Within PET-OMat-S (machine-learned potential), BaCaMg2P2H2 (space group Imma) is found to have a bulk modulus of 39 GPa.